ZrCr3Ge2 (P63/mmc) by r2SCAN meta-GGA => small-sphere absorption in water over the 400–700 nm range 12 μm²/μm³, small-sphere absorption in water over the 700–1350 nm range 3.6 μm²/μm³
ScZr4 (Imma) by r2SCAN meta-GGA => small-sphere absorption in water over the 400–700 nm range 13 μm²/μm³, small-sphere absorption in water over the 700–1350 nm range 5.1 μm²/μm³